{"formula": "hydroxyl-terminated wurtzite ZnO(0001) with bridging OH at a surface density of 5.6 nm⁻²", "case": "surface O atom (bonded to 2 Zn, and to Sn of the adsorbate; 0.2 Å above the adsorbate-free surface's top heavy atom) beside the adsorbed product of the step O-H* + Sn(OMe)4 → O-Sn(OMe)3* + MeOH, areal coverage of 0.92 per square nanometer", "xc": "r2SCAN ΔSCF on r2SCAN+rVV10 geometries", "remark": "its lab check passed, but had no case like this; the slab has an unscreened polarization field; the product may have lower forms", "final-state contribution to the O 1s core-level shift relative to the substrate peak [eV]": 0.06}
{"formula": "pristine Mo(110)", "case": "band of the in-plane vibration of H bonded to three Mo (mixed with the up-and-down vibration of H bonded to three Mo; the higher in wavenumber of 2 such; one mode per cell) at the reacting site after the step SiHMe3 → SiMe3* + H*, cell area 1.1 nm²", "xc": "rev-vdW-DF2", "remark": "not checked against measurements; the product may have lower forms", "infrared band strength per cell for out-of-plane polarisation [km/mol]": 0.5}
{"formula": "gas-phase reaction Hf(MeCp)2(CH3)2 + cyclo[OSiH2OSiH2] → Hf(OSiH2OSiH2(cyclo[C(CH3)CHCHCHCH]))(MeCp)(CH3)2", "case": "second reactant: a molecular model of a siloxane ring of two Si; surface modeled: silica", "xc": "ωB97M-V//ωB97X-D3(BJ)", "remark": "not checked against measurements; part of the path wasn't followed, so the barrier may be higher", "singlet TS enthalpy relative to isolated reactants (T = 298 K) [kJ/mol]": 78.6}
{"formula": "a-Al2O3 with 7.2 OH/nm²", "case": "reaction O-H* + AlMe3 → O-AlMe2* + CH4 (first ligand exchange), 1.11 nm² surface cell", "xc": "ωB97M-V//r2SCAN+rVV10", "remark": "not checked against measurements; one patch of a glass that a learned potential made", "adsorption energy of the reactant before it reacts (negative values mean binding) [eV]": -1.82, "overall reaction energy, from separated reactants to separated products [eV]": -3.35, "reaction energy from separated reactants to adsorbed products, before desorption [eV]": -3.57, "energy of desorption of the gaseous product [eV]": 0.22}
{"formula": "amorphous InGaZnO4 of low density (5.53 g/cm³)", "case": "Zn atom (bonded to 4 O; 2.74 Å from the defect) at interstitial H (charge +1; as a hydroxyl; nearest metals Ga at 2.3 Å, Zn at 2.3 Å, Zn at 2.7 Å, Ga at 2.8 Å and In at 3.0 Å)", "xc": "HSE06 on r2SCAN geometries", "remark": "such values missed their lab check; a learned potential made the glass; the sign means little, as η is near 1", "⁶⁷Zn quadrupolar coupling constant C_Q [MHz]": -13.8}
{"formula": "a-InGaZnO (In:Ga:Zn = 2:1:1)", "case": "In atom (bonded to 6 O; 3.57 Å from the defect) at interstitial H (charge -1; as H on metal; nearest metals Ga at 1.6 Å, In at 2.6 Å, Ga at 2.7 Å, Zn at 2.7 Å and Ga at 2.8 Å)", "xc": "LAK on r2SCAN geometries", "remark": "such values missed their lab check, which had only other elements; a learned potential made the glass; usually not the lowest form at this charge", "¹¹⁵In quadrupole coupling C_Q (eQV_zz/h) [MHz]": 166}
{"formula": "bare Ir(111)", "case": "ordered monolayer of the phosphonic acid C12H24F3O3P (R-PO(OH)2 → RPO3H* + ½ H2, R = 12,12,12-trifluorododecyl), 4.49 molecules per nm², 2 per cell", "xc": "r2SCAN+rVV10 on rev-vdW-DF2 geometries", "remark": "this kind of calculation missed its lab check; such changes were mostly too negative", "work function shift ΔΦ on coating [eV]": -0.32}
{"formula": "HI on Rh(111) with 1.9 preadsorbed MeCp ligands per nm²", "case": "surface cell area 1.57 nm²", "xc": "optB88-vdW//rev-vdW-DF2", "remark": "the same calculation in rev-vdW-DF2 missed its lab check on clean surfaces; a bond is so stretched that an adsorbate may be little more than its pieces; includes a transfer of charge that depends on the cell, and is probably overstated", "surface binding energy of the adsorbate, Eb (negative if bound) [eV]": -0.80}
{"formula": "amorphous Ga2O3", "case": "Ga atom (bonded to 4 O; 2.46 Å from the defect) at an O vacancy holding two H (charge 0; as two H on metals; the missing O was bonded to 3 Ga; nearest metals Ga at 1.6 Å, Ga at 2.0 Å, Ga at 2.1 Å, Ga at 3.0 Å and Ga at 3.6 Å)", "xc": "r²SCAN", "remark": "such values missed their lab check; a learned potential made the glass", "C_Q(⁷¹Ga) [MHz]": -12.1, "η (EFG)": 0.87}
{"formula": "oxygen vacancy in amorphous gallium–tin–zinc oxide (Ga:Sn:Zn atomic ratio 1:2:4)", "case": "EF − E_CBM = 0, Δμ = 0 with respect to ½O2", "xc": "HSE06", "remark": "a learned potential made the glass; not checked against measurements", "standard deviation of the formation energy over sites, charge state +2 [eV]": 0.89}
{"formula": "Al2O3 layer on the (001) surface of silicon", "case": "Si atom (bonded to 1 F at 1.60 Å, 1 O at 1.65 Å and 2 Si at 2.31 to 2.33 Å; bonded to the added F; 0.8 Å into the Si from the interface) at a Si dangling bond (backed by two Si and one O) with added F (charge 0; 0.2 Å into the Si from the interface) in a stack", "xc": "PBEsol ΔSCF on HSE06 geometries", "remark": "atoms' shifts narrowly missed their lab check; one small model of the interface; the frozen core made Si's shifts 12% too large in test molecules", "Si 2p CLS vs. the same atom with the defect absent [eV]": 0.92, "Si 2p initial-state shift referenced to the same atom without the defect [eV]": 0.77, "core-hole screening contribution to the Si 2p shift with respect to the same atom in the absence of the defect [eV]": 0.15}
{"formula": "quartz (silicon dioxide)", "sg": "P3221", "case": "As–Zr defect pair (AsSi–ZrSi), charge 0, spin 1/2, about C1 symmetry, nucleus: As with 4 O at 1.72 to 1.86 Å, part of the defect and with the most spin", "xc": "PBEsol on HSE06 geometries", "remark": "this charge is never the stable one; the isotropic part lacks core polarization; in a test radical the isotropic part was over 25% off the all-electron value", "isotropic part of the ⁷⁵As hyperfine interaction [MHz]": 3760, "⁷⁵As anisotropic hyperfine constant b (A∥ = a + 2b) [MHz]": 85.7}
{"formula": "diamond cubic Si", "sg": "Fd-3m", "case": "Pt on Si's site next to Zn on Si's site, charge -1, spin 1/2, about Cs symmetry, nucleus: Pt with 3 Si at 2.32 to 2.34 Å and 1 Zn at 2.54 Å, part of the defect and with the most spin", "xc": "PBEsol on HSE06 geometries", "remark": "sensitive to the k-mesh", "spin-up minus spin-down electron count in the atom's Voronoi cell [electrons]": 0.080}
{"formula": "a-InGaZnO (In:Ga:Zn = 2:1:3)", "case": "metal with a share of the trapped electrons at an O vacancy holding one H (charge -1; with two electrons trapped on metals)", "xc": "r²SCAN", "remark": "such values missed their lab check, which had only other elements; a learned potential made the glass; most sites may ionize in a larger cell; some sites aren't minima in HSE06; some sites include a lasting rearrangement of the glass; most sites are probably less stable than at charge +1", "absolute value of C_Q(¹¹⁵In), averaged over 27 In-occupied sites [MHz]": 314, "¹¹⁵In quadrupole coupling e²qQ/h (C_Q), smallest magnitude among 27 sites occupied by In [MHz]": 158, "¹¹⁵In nuclear quadrupole coupling constant C_Q (absolute value, maximum over 27 indium sites) [MHz]": 564, "spread (1 s.d.) in the absolute value of the nuclear quadrupole coupling constant C_Q of ¹¹⁵In among 27 sites where the atom is indium [MHz]": 104, "average absolute ¹¹⁵In quadrupole coupling constant C_Q for the 4 sites where In is bonded to 3 O [MHz]": 325, "average absolute ¹¹⁵In quadrupole coupling constant C_Q for the 16 sites where In is bonded to 4 O [MHz]": 309}
{"formula": "zinc-blende carborundum", "case": "Zn on the Si site (ZnSi), 3C polytype, charge -1, spin 1/2, about C3v symmetry, nucleus: Si with 4 C at 1.84 to 1.90 Å, 4.93 Å from the atom with the most spin, mean of 3 alike", "xc": "HSE06", "remark": "the isotropic part lacks core polarization", "²⁹Si principal hyperfine coupling constant (smallest in magnitude) [MHz]": -1.30, "intermediate-magnitude principal value of the ²⁹Si hyperfine tensor [MHz]": -1.56, "²⁹Si principal hyperfine coupling constant of largest magnitude [MHz]": -5.58}
{"formula": "tetragonal strontium titanium oxide", "case": "Ag on the Ti site (AgTi), spin-polarized, total moment 0 μB at charge state +1 and 1 μB at charge state 0", "xc": "r²SCAN", "remark": "the same atoms are lower as another defect; one charge is never the lowest (negative U); depends on the cell's size; may include a distortion of the host itself; such energies were too low in their lab check", "vertical luminescence energy for conduction-band electron capture, initial defect charge +1 [eV]": 0.80, "vertical optical transition energy for hole ionization at q = +1 [eV]": 1.50}
{"formula": "an N vacancy near the interface of Si3N4 on the polar faces of GaN", "case": "3.9 Å into the GaN from interface 1, the Ga face, (0001), of GaN against Si3N4", "xc": "HSE06", "remark": "one site in one model; shallow levels aren't counted", "stable defect charge at EF − EV = 0, with EV that of GaN [e]": 3, "stable charge state at the CBM of GaN [e]": -1}
{"formula": "ZB gallium(III) arsenide", "case": "Mg–vacancy defect pair (MgGa–VGa), charge -2, atom: As with 3 Ga at 2.41 to 2.43 Å, 2.3 Å from the defect", "xc": "HSE06 ΔSCF on r2SCAN geometries", "remark": "such values missed their lab check; one k-point can split like atoms by about 0.3 eV", "ΔEB(As 3d) relative to the perfect crystal [eV]": -1.20}
{"formula": "bare Al(111)", "case": "ordered monolayer of the amine C18H39N (R-NH2 → RNH2*, R = octadecyl), 3.63 molecules per nm², 1 per cell", "xc": "optB88-vdW on rev-vdW-DF2 geometries", "remark": "this kind of calculation missed its lab check; such changes were mostly too negative; noisy by about 0.05 eV; a thicker slab binds a little more weakly", "work function shift ΔΦ on coating [eV]": -2.37}
{"formula": "amorphous In-Ga-Zn oxide (In:Ga:Zn = 1:1:4)", "case": "Zn atom (bonded to 4 O; 2.51 Å from the defect) at an O vacancy with one H 4.2 Å away (charge -1; as H on metal; the missing O was bonded to 4 Zn; the metals nearest to the vacant site are Zn at 1.5 Å, Zn at 1.7 Å, In at 2.1 Å, Zn at 2.7 Å and Zn at 3.3 Å)", "xc": "HSE06 on r2SCAN geometries", "remark": "such values missed their lab check; a learned potential made the glass; it may ionize in a larger cell; metals trap two of the electrons, and in HSE06 such forms are almost never as stable as charge +1", "⁶⁷Zn quadrupolar coupling constant C_Q [MHz]": 22.2}
{"formula": "ordered Hf0.5Zr0.5O2", "sg": "Pc", "case": "Sr–Ti defect pair (SrHf–TiHf), polar orthorhombic phase, Hf and Zr in alternate (001) planes, charge -1, spin 1/2, about C1 symmetry, nucleus: Ti with 6 O at 1.77 to 2.22 Å, part of the defect, 3.87 Å from the atom with the most spin", "xc": "r2SCAN on HSE06 geometries", "remark": "this charge is never the stable one", "spin-up minus spin-down electron count in the atom's Voronoi cell [electrons]": 0.000}
{"formula": "an antiparallel bilayer of CdI2-type ZnCl2 on HfS2 in AbC BaC stacking", "case": "sites lettered from the bottom, anions in capitals, strained to a common lattice", "xc": "HSE06 on r2SCAN+rVV10 geometries", "remark": "not checked against measurements", "calculated E_gap [eV]": 1.94}
{"formula": "the reaction SiHCl* → SiH* + Cl* on Ni/Si-terminated NiSi(010) (axes b < a < c)", "xc": "r2SCAN+rVV10//rev-vdW-DF2", "remark": "not checked against measurements", "surface reaction energy ΔE, each adsorbate in its own cell [eV]": -0.14}
{"formula": "bare cubic TaN(100), distorted", "case": "C atom (bonded to 2 H and 2 C) of intact adsorbed EtCOOH, coverage 0.65 per nm²", "xc": "r2SCAN ΔSCF on r2SCAN+rVV10 geometries", "remark": "not checked against measurements; the thin slab distorts; the surface is metastable, as it has a lower form; the slab is probably too thin, so it may be 0.4 eV off; at best metastable, as a reacted form is lower", "initial-state part of the C 1s shift (relative to C bonded to 2 H and 2 C in gaseous EtCOOH, after adding the adsorbate-free surface's work function) [eV]": 0.04}
{"formula": "In0.25Ga0.75N (10-10) surface, otherwise clean", "case": "reaction NH3(g) + CH3* → NH2* + CH4(g) (exchange with a surface group; the molecule's H atom bonds to the surface group's C atom, and the rest of the molecule stays on the surface) at a surface Ga atom, with an H-terminated N neighbour, 1.39 nm² supercell", "xc": "r2SCAN+rVV10", "remark": "one random arrangement of the alloy; the saddle covers only a later part of the step", "d(H–C) at the TS (bond formed) [Å]": 1.34, "TS bond length of the N–H bond that is cleaved [Å]": 1.44, "TS bond length of the Ga–C bond that is cleaved [Å]": 3.93, "lower bound on the imaginary mode frequency at the first-order saddle point [cm⁻¹]": 1160}
{"formula": "amorphous In-Zn-O with In:Zn = 2:1", "case": "Zn atom (bonded to 4 O at 1.97 to 2.09 Å), no defects, quench #3", "xc": "LAK on r2SCAN geometries", "remark": "such values missed their lab check; a learned potential made the glass; the sign means little, as η is near 1", "⁶⁷Zn quadrupolar coupling constant C_Q [MHz]": 21.8}
{"formula": "bare Ti(0001) surface", "case": "reacted SiMe3(NMe2) (split into C5H14NSi (on Ti) and H (on Ti)), areal coverage of 0.84 per square nanometer", "xc": "r2SCAN on r2SCAN+rVV10 geometries", "remark": "other products may be lower", "Φ (with adsorbate) [eV]": 3.40}
{"formula": "Mo3Si", "sg": "Pm-3n", "case": "Be migration by the vacancy mechanism, on Mo's site, paired with a vacancy of Mo", "xc": "RPBE on r2SCAN geometries", "remark": "not checked against measurements", "Eb(solute–vacancy), with Eb > 0 for attraction [eV]": 0.05}
{"formula": "interstitial H near the Ge(111)/GeO2 interface", "case": "within amorphous GeO2, 2.2 Å off interface 1, attached to 1 O in charge state q = +1, to 1 O in charge state q = -1", "xc": "HSE06", "remark": "one site in one model; a metastable level; the H stays a proton, with its electrons on the stack's own atoms; this method missed its lab check", "defect level (0/-1) above EV of germanium [eV]": 0.50, "depth of the (0/-1) transition level below the Ge conduction band edge [eV]": 0.16, "defect level (0/-1) above EV of a-GeO2 [eV]": 3.86, "(0/-1) charge transition level below the CBM of amorphous GeO2 [eV]": 1.32}
{"formula": "germanium-I", "case": "P–Sn defect pair (PGe–SnGe), trigonal C_3v center with net charge +1, cell parameters taken from experiment", "xc": "RPBE", "P–Ge separation averaged over 3 neighbours of the defect's phosphorus atom (64-site supercell, single-k-point sampling) [Å]": 2.402}
{"formula": "the gas-phase dissociative electron attachment e⁻ + RhCp(vtms)(CO) → Rh(vtms)(CO) + Cp⁻", "case": "vtms: vinyltrimethylsilane", "xc": "ωB97M-V//ωB97X-D3(BJ)", "remark": "not checked against measurements", "0 K thermochemical limit for the reaction [eV]": 1.67}
{"formula": "IrAl", "sg": "Pm-3m", "case": "Zn migration by the vacancy mechanism, on Ir's site, paired with a vacancy of Ir", "xc": "r²SCAN", "remark": "not checked against measurements; the ideal crystal is unstable in this method", "Eb(solute–vacancy), with Eb > 0 for attraction [eV]": 0.00}